First-principles data

MACE-MPA-0 (machine-learned potential) predicts that Nb incorporated on the Hf sublattice in trigonal ordered Hf0.5Ti1.5Al (P-3m1, trigonal) (on 1 of 6 sublattice sites) has a ΔE_sub of 0.05 eV.
r2SCAN+rVV10 gives Pb incorporated on the Sn sublattice (site 1 of 2) in tetragonal MoPd12Sn3 (P4/mmm, tetragonal) (on 1 of 6 sublattice sites) a ΔE_sub of 0.82 eV.
r2SCAN+rVV10 predicts that Pb substituting for Si in high-pressure clinoenstatite (MgSiO3) (C2/c) (1 in 8) (remark: doubtful: it includes the strain energy of another functional's geometry) has a ΔE_sub of 7.69 eV.
DFT (LDA) predicts that Ga incorporated on the B sublattice (4-fold site) in orthorhombic KB3H8 (potassium octahydrotriborate) (Cmcm, orthorhombic) (on 1 of 12 sublattice sites) has a ΔE_sub of 1.37 eV.
AM05 predicts that Ge substituting for As (8-fold site) in CsMg4As3 (P4/mmm) (1 in 12) (remark: doubtful: it includes the strain energy of another functional's geometry) has a ΔE_sub of 1.72 eV.
PET-OMAD-S (machine-learned potential) gives Bi incorporated on the Ge sublattice (site 2 of 3) in trigonal IrGe4 (P3_121, trigonal) (on 1 of 24 sublattice sites) a ΔE_sub of 0.84 eV.
r2SCAN+rVV10 gives Sb incorporated on the Ta sublattice (site 1 of 2) in trigonal Ta2WMoS8 (P3m1, trigonal) (on 1 of 6 sublattice sites) a ΔE_sub of 5.23 eV.
AM05 gives Ge incorporated on the In sublattice (site 1 of 3) in orthorhombic ScIn3GaN5 (Imm2, orthorhombic) (on 1 of 15 sublattice sites) (remark: doubtful: it includes the strain energy of another functional's geometry) a ΔE_sub of -0.51 eV.